Relaxed structures from a DFT study of CF4 adsorbed on aminated monoclinic HfO2(001), with 3.8 bridging NH2 and 3.8 bridging OH per nm²

They can include metastable forms and reference structures, such as a clean host or a free molecule. Learned potentials proposed many of the starting structures, and made any amorphous part.

A slab (CF4H24Hf32N8O64), relaxed in r2SCAN+rVV10 with the first 40 atoms held:
133
Lattice="10.179 0 0 0 10.3684 0 0 0 29" pbc="T T F"
H 4.284 1.05 5.001
H 9.373 1.047 5
H 4.287 6.232 5
H 9.374 6.232 5.001
H 3.098 2.048 5.49
H 8.188 2.046 5.488
H 3.101 7.231 5.486
H 8.187 7.23 5.488
N 3.767 1.36 5.815
N 8.857 1.359 5.814
N 3.769 6.543 5.813
N 8.856 6.543 5.814
O 4.429 3.962 6.258
O 9.518 3.962 6.258
O 4.428 9.146 6.258
O 9.518 9.146 6.258
H 0.518 0.019 6.366
H 5.608 0.019 6.365
H 0.519 5.203 6.365
H 5.607 5.203 6.369
O 1.145 0.739 6.639
O 6.234 0.739 6.64
O 1.146 5.925 6.638
O 6.234 5.923 6.642
Hf 2.993 4.974 7.156
Hf 8.082 4.974 7.157
Hf 2.992 10.159 7.157
Hf 8.082 10.158 7.157
Hf 5.071 2.413 7.383
Hf 10.161 2.412 7.382
Hf 5.071 7.597 7.383
Hf 10.16 7.596 7.383
O 1.775 3.385 7.637
O 6.864 3.384 7.637
O 1.775 8.568 7.637
O 6.864 8.569 7.637
O 3.574 1.24 8.471
O 8.664 1.239 8.471
O 3.574 6.424 8.47
O 8.663 6.423 8.471
O 4.038 3.897 8.774
O 9.128 3.897 8.774
O 4.038 9.082 8.774
O 9.127 9.081 8.775
O 0.783 1.689 9.326
O 5.872 1.689 9.328
O 0.782 6.873 9.327
O 5.871 6.875 9.328
Hf 2.464 2.776 9.657
Hf 7.553 2.776 9.657
Hf 2.464 7.96 9.656
Hf 7.552 7.961 9.658
Hf 4.698 0.223 10.111
Hf 9.787 0.223 10.11
Hf 4.697 5.407 10.11
Hf 9.786 5.407 10.11
O 1.318 4.298 10.37
O 6.408 4.299 10.37
O 1.319 9.483 10.368
O 6.409 9.483 10.371
O 3.127 1.333 11.047
O 8.216 1.333 11.047
O 3.127 6.517 11.046
O 8.216 6.518 11.047
O 3.623 3.84 11.332
O 8.713 3.84 11.331
O 3.625 9.023 11.33
O 8.713 9.025 11.334
O 0.34 0.871 12.013
O 5.429 0.87 12.016
O 0.339 6.054 12.014
O 5.429 6.055 12.014
Hf 2.055 4.949 12.268
Hf 7.145 4.949 12.269
Hf 2.056 10.133 12.268
Hf 7.146 10.135 12.272
Hf 4.285 2.402 12.722
Hf 9.376 2.401 12.722
Hf 4.288 7.587 12.721
Hf 9.376 7.586 12.722
O 0.89 3.469 13.037
O 5.978 3.47 13.035
O 0.893 8.648 13.031
O 5.983 8.652 13.036
O 2.705 1.278 13.612
O 7.798 1.279 13.613
O 2.71 6.461 13.61
O 7.796 6.463 13.612
O 3.185 3.939 13.902
O 8.275 3.94 13.901
O 3.188 9.124 13.897
O 8.279 9.127 13.909
O 10.051 1.816 14.75
O 4.956 1.82 14.753
O 4.961 7.002 14.755
O 10.052 6.998 14.752
Hf 1.677 2.756 14.987
Hf 6.764 2.759 14.986
Hf 1.68 7.938 14.982
Hf 6.767 7.946 14.989
Hf 3.75 0.212 15.225
Hf 8.84 0.217 15.237
Hf 3.749 5.396 15.227
Hf 8.837 5.398 15.226
O 0.519 4.447 15.696
O 5.61 4.454 15.694
O 0.527 9.629 15.682
O 5.614 9.639 15.69
H 1.142 5.166 15.988
H 6.231 5.173 15.986
H 1.148 10.346 15.978
H 6.236 10.361 15.979
O 2.314 1.219 16.143
O 7.389 1.223 16.135
O 2.311 6.404 16.138
O 7.405 6.414 16.14
N 2.989 8.998 16.55
N 2.978 3.82 16.559
N 8.062 3.827 16.557
N 8.072 9.012 16.569
H 3.641 3.126 16.885
H 8.728 3.137 16.882
H 3.657 8.304 16.862
H 8.731 8.314 16.894
H 2.456 4.128 17.371
H 7.538 4.13 17.369
H 2.47 9.291 17.368
H 7.544 9.315 17.379
F 9.953 1.428 17.798
C 0.459 1.187 18.917
F 0.992 10.348 18.855
F 1.405 2.094 19.055
F 9.808 1.249 19.945

A slab (CF4H24Hf32N8O64), relaxed in r2SCAN+rVV10 with the first 40 atoms held:
133
Lattice="10.179 0 0 0 10.3684 0 0 0 29" pbc="T T F"
H 4.284 1.05 5.001
H 9.373 1.047 5
H 4.287 6.232 5
H 9.374 6.232 5.001
H 3.098 2.048 5.49
H 8.188 2.046 5.488
H 3.101 7.231 5.486
H 8.187 7.23 5.488
N 3.767 1.36 5.815
N 8.857 1.359 5.814
N 3.769 6.543 5.813
N 8.856 6.543 5.814
O 4.429 3.962 6.258
O 9.518 3.962 6.258
O 4.428 9.146 6.258
O 9.518 9.146 6.258
H 0.518 0.019 6.366
H 5.608 0.019 6.365
H 0.519 5.203 6.365
H 5.607 5.203 6.369
O 1.145 0.739 6.639
O 6.234 0.739 6.64
O 1.146 5.925 6.638
O 6.234 5.923 6.642
Hf 2.993 4.974 7.156
Hf 8.082 4.974 7.157
Hf 2.992 10.159 7.157
Hf 8.082 10.158 7.157
Hf 5.071 2.413 7.383
Hf 10.161 2.412 7.382
Hf 5.071 7.597 7.383
Hf 10.16 7.596 7.383
O 1.775 3.385 7.637
O 6.864 3.384 7.637
O 1.775 8.568 7.637
O 6.864 8.569 7.637
O 3.574 1.24 8.471
O 8.664 1.239 8.471
O 3.574 6.424 8.47
O 8.663 6.423 8.471
O 4.038 3.897 8.774
O 9.128 3.897 8.774
O 4.038 9.082 8.775
O 9.127 9.081 8.775
O 0.783 1.688 9.326
O 5.872 1.689 9.328
O 0.783 6.872 9.327
O 5.872 6.874 9.328
Hf 2.464 2.775 9.657
Hf 7.553 2.776 9.657
Hf 2.464 7.96 9.656
Hf 7.553 7.96 9.658
Hf 4.699 0.223 10.111
Hf 9.787 0.223 10.11
Hf 4.698 5.407 10.11
Hf 9.787 5.407 10.11
O 1.319 4.297 10.371
O 6.409 4.298 10.37
O 1.32 9.482 10.37
O 6.41 9.483 10.371
O 3.128 1.333 11.047
O 8.218 1.333 11.047
O 3.128 6.517 11.046
O 8.217 6.517 11.047
O 3.624 3.839 11.331
O 8.714 3.839 11.331
O 3.625 9.023 11.331
O 8.714 9.024 11.334
O 0.341 0.871 12.013
O 5.43 0.869 12.016
O 0.34 6.054 12.014
O 5.43 6.054 12.014
Hf 2.056 4.949 12.268
Hf 7.146 4.949 12.269
Hf 2.057 10.132 12.269
Hf 7.148 10.134 12.272
Hf 4.287 2.401 12.722
Hf 9.377 2.401 12.722
Hf 4.29 7.587 12.721
Hf 9.377 7.586 12.723
O 0.892 3.469 13.038
O 5.981 3.467 13.035
O 0.894 8.649 13.033
O 5.985 8.651 13.036
O 2.708 1.277 13.613
O 7.801 1.278 13.613
O 2.712 6.461 13.609
O 7.799 6.462 13.612
O 3.186 3.939 13.901
O 8.277 3.939 13.901
O 3.189 9.124 13.899
O 8.28 9.126 13.907
O 4.958 1.819 14.755
O 10.052 1.816 14.752
O 4.963 7.003 14.756
O 10.053 6.998 14.753
Hf 1.679 2.756 14.987
Hf 6.767 2.757 14.986
Hf 1.682 7.937 14.983
Hf 6.77 7.943 14.989
Hf 3.752 0.211 15.227
Hf 8.844 0.214 15.236
Hf 3.753 5.395 15.226
Hf 8.841 5.396 15.227
O 0.523 4.446 15.698
O 5.615 4.453 15.692
O 0.529 9.627 15.688
O 5.616 9.638 15.691
H 1.147 5.165 15.989
H 6.238 5.17 15.986
H 1.151 10.345 15.981
H 6.239 10.359 15.98
O 2.313 1.219 16.143
O 7.394 1.22 16.135
O 2.313 6.401 16.136
O 7.405 6.409 16.139
N 2.992 8.996 16.55
N 2.984 3.819 16.557
N 8.067 3.822 16.555
N 8.075 9.007 16.566
H 3.645 3.124 16.882
H 8.732 3.131 16.878
H 3.665 8.304 16.857
H 8.736 8.311 16.888
H 2.462 4.127 17.368
H 7.545 4.126 17.369
H 2.476 9.284 17.372
H 7.548 9.309 17.377
F 9.958 1.391 17.899
F 1.172 0.086 18.926
C 0.56 1.257 18.97
F 1.448 2.232 18.994
F 9.987 1.317 20.057

A slab (CF4H24Hf32N8O64), relaxed in r2SCAN+rVV10 with the first 40 atoms held:
133
Lattice="10.179 0 0 0 10.3684 0 0 0 29" pbc="T T F"
H 4.284 1.05 5.001
H 9.373 1.047 5
H 4.287 6.232 5
H 9.374 6.232 5.001
H 3.098 2.048 5.49
H 8.188 2.046 5.488
H 3.101 7.231 5.486
H 8.187 7.23 5.488
N 3.767 1.36 5.815
N 8.857 1.359 5.814
N 3.769 6.543 5.813
N 8.856 6.543 5.814
O 4.429 3.962 6.258
O 9.518 3.962 6.258
O 4.428 9.146 6.258
O 9.518 9.146 6.258
H 0.518 0.019 6.366
H 5.608 0.019 6.365
H 0.519 5.203 6.365
H 5.607 5.203 6.369
O 1.145 0.739 6.639
O 6.234 0.739 6.64
O 1.146 5.925 6.638
O 6.234 5.923 6.642
Hf 2.993 4.974 7.156
Hf 8.082 4.974 7.157
Hf 2.992 10.159 7.157
Hf 8.082 10.158 7.157
Hf 5.071 2.413 7.383
Hf 10.161 2.412 7.382
Hf 5.071 7.597 7.383
Hf 10.16 7.596 7.383
O 1.775 3.385 7.637
O 6.864 3.384 7.637
O 1.775 8.568 7.637
O 6.864 8.569 7.637
O 3.574 1.24 8.471
O 8.664 1.239 8.471
O 3.574 6.424 8.47
O 8.663 6.423 8.471
O 4.039 3.898 8.774
O 9.128 3.897 8.775
O 4.038 9.082 8.775
O 9.128 9.081 8.775
O 0.783 1.689 9.327
O 5.872 1.69 9.328
O 0.782 6.873 9.327
O 5.872 6.874 9.329
Hf 2.464 2.776 9.657
Hf 7.553 2.776 9.658
Hf 2.464 7.96 9.656
Hf 7.553 7.96 9.658
Hf 4.697 0.223 10.11
Hf 9.787 0.223 10.11
Hf 4.698 5.407 10.111
Hf 9.787 5.407 10.11
O 1.319 4.299 10.369
O 6.41 4.299 10.371
O 1.319 9.482 10.37
O 6.409 9.483 10.37
O 3.128 1.333 11.046
O 8.217 1.333 11.047
O 3.128 6.517 11.047
O 8.217 6.517 11.047
O 3.625 3.839 11.33
O 8.714 3.84 11.334
O 3.624 9.024 11.332
O 8.714 9.024 11.332
O 0.34 0.871 12.013
O 5.43 0.87 12.014
O 0.341 6.055 12.013
O 5.43 6.054 12.016
Hf 2.056 4.948 12.268
Hf 7.147 4.95 12.272
Hf 2.056 10.133 12.268
Hf 7.146 10.133 12.269
Hf 4.289 2.403 12.721
Hf 9.377 2.402 12.723
Hf 4.286 7.586 12.722
Hf 9.377 7.585 12.722
O 0.893 3.465 13.032
O 5.984 3.467 13.036
O 0.891 8.654 13.037
O 5.98 8.653 13.035
O 2.711 1.277 13.61
O 7.797 1.278 13.613
O 2.707 6.462 13.613
O 7.8 6.463 13.613
O 3.188 3.94 13.898
O 8.28 3.942 13.908
O 3.186 9.123 13.902
O 8.276 9.124 13.902
O 4.962 1.819 14.756
O 10.053 1.813 14.752
O 4.958 7.004 14.754
O 10.053 6.999 14.75
Hf 1.681 2.753 14.983
Hf 6.769 2.761 14.989
Hf 1.678 7.94 14.987
Hf 6.766 7.943 14.986
Hf 3.751 0.212 15.226
Hf 8.839 0.213 15.227
Hf 3.752 5.396 15.226
Hf 8.842 5.4 15.236
O 0.528 4.444 15.685
O 5.615 4.455 15.691
O 0.52 9.631 15.698
O 5.613 9.639 15.693
H 1.149 5.161 15.981
H 6.237 5.177 15.981
H 1.143 10.35 15.989
H 6.234 10.357 15.986
O 2.312 1.218 16.137
O 7.406 1.228 16.14
O 2.315 6.404 16.143
O 7.393 6.407 16.135
N 2.992 3.813 16.55
N 8.073 3.826 16.568
N 2.982 9.004 16.559
N 8.064 9.01 16.558
H 3.664 3.12 16.858
H 8.734 3.13 16.892
H 3.645 8.311 16.884
H 8.729 8.319 16.881
H 2.475 4.102 17.371
H 7.546 4.13 17.379
H 2.462 9.313 17.372
H 7.54 9.314 17.37
F 9.96 6.605 17.834
F 1.066 5.2 18.867
C 0.51 6.397 18.931
F 1.44 7.326 19.024
F 9.894 6.456 19.987

A slab (CF4H24Hf32N8O64), relaxed in r2SCAN+rVV10 with the first 40 atoms held:
133
Lattice="10.179 0 0 0 10.3684 0 0 0 29" pbc="T T F"
H 4.284 1.05 5.001
H 9.373 1.047 5
H 4.287 6.232 5
H 9.374 6.232 5.001
H 3.098 2.048 5.49
H 8.188 2.046 5.488
H 3.101 7.231 5.486
H 8.187 7.23 5.488
N 3.767 1.36 5.815
N 8.857 1.359 5.814
N 3.769 6.543 5.813
N 8.856 6.543 5.814
O 4.429 3.962 6.258
O 9.518 3.962 6.258
O 4.428 9.146 6.258
O 9.518 9.146 6.258
H 0.518 0.019 6.366
H 5.608 0.019 6.365
H 0.519 5.203 6.365
H 5.607 5.203 6.369
O 1.145 0.739 6.639
O 6.234 0.739 6.64
O 1.146 5.925 6.638
O 6.234 5.923 6.642
Hf 2.993 4.974 7.156
Hf 8.082 4.974 7.157
Hf 2.992 10.159 7.157
Hf 8.082 10.158 7.157
Hf 5.071 2.413 7.383
Hf 10.161 2.412 7.382
Hf 5.071 7.597 7.383
Hf 10.16 7.596 7.383
O 1.775 3.385 7.637
O 6.864 3.384 7.637
O 1.775 8.568 7.637
O 6.864 8.569 7.637
O 3.574 1.24 8.471
O 8.664 1.239 8.471
O 3.574 6.424 8.47
O 8.663 6.423 8.471
O 4.038 3.898 8.774
O 9.128 3.897 8.774
O 4.038 9.082 8.774
O 9.128 9.081 8.774
O 0.783 1.689 9.327
O 5.871 1.691 9.329
O 0.782 6.873 9.327
O 5.871 6.876 9.329
Hf 2.464 2.776 9.657
Hf 7.553 2.776 9.657
Hf 2.464 7.96 9.656
Hf 7.554 7.96 9.657
Hf 4.698 0.223 10.11
Hf 9.787 0.223 10.11
Hf 4.698 5.407 10.11
Hf 9.787 5.407 10.111
O 1.319 4.298 10.371
O 6.411 4.303 10.367
O 1.319 9.482 10.37
O 6.41 9.484 10.369
O 3.128 1.333 11.046
O 8.218 1.333 11.046
O 3.128 6.517 11.047
O 8.217 6.517 11.048
O 3.625 3.84 11.331
O 8.715 3.84 11.331
O 3.624 9.023 11.331
O 8.714 9.023 11.332
O 0.341 0.871 12.013
O 5.428 0.866 12.015
O 0.341 6.055 12.015
O 5.428 6.051 12.018
Hf 2.058 4.95 12.27
Hf 7.146 4.949 12.269
Hf 2.057 10.133 12.269
Hf 7.146 10.133 12.268
Hf 4.288 2.402 12.72
Hf 9.379 2.403 12.721
Hf 4.287 7.587 12.722
Hf 9.376 7.586 12.723
O 0.893 3.469 13.036
O 5.989 3.458 13.023
O 5.983 8.649 13.034
O 0.891 8.653 13.037
O 2.709 1.278 13.611
O 7.802 1.277 13.609
O 2.71 6.463 13.613
O 7.798 6.462 13.614
O 3.19 3.941 13.902
O 8.28 3.941 13.902
O 3.188 9.124 13.9
O 8.277 9.124 13.901
O 4.964 1.817 14.75
O 10.054 1.819 14.754
O 4.96 7.008 14.76
O 10.05 7.002 14.757
Hf 1.681 2.76 14.988
Hf 6.772 2.754 14.98
Hf 1.679 7.943 14.988
Hf 6.768 7.945 14.988
Hf 3.752 0.214 15.225
Hf 8.845 0.213 15.226
Hf 3.752 5.401 15.229
Hf 8.839 5.398 15.23
O 5.619 4.448 15.659
O 0.523 4.453 15.695
O 0.527 9.638 15.694
O 5.617 9.642 15.686
H 1.144 5.172 15.99
H 6.234 5.164 15.968
H 1.149 10.356 15.989
H 6.239 10.361 15.979
O 2.318 1.227 16.139
O 7.407 1.223 16.137
O 2.313 6.41 16.142
O 7.4 6.41 16.141
N 2.987 3.825 16.559
N 8.066 3.824 16.56
N 2.985 9.007 16.553
N 8.076 9.008 16.558
H 3.65 3.129 16.88
H 8.728 3.13 16.887
H 3.654 8.314 16.865
H 8.739 8.315 16.883
H 2.47 4.131 17.375
H 7.54 4.128 17.371
H 2.47 9.306 17.374
H 7.555 9.319 17.369
F 5.171 5.732 18.267
F 5.58 7.856 18.325
C 5.707 6.712 18.984
F 6.982 6.459 19.207
F 5.066 6.804 20.14
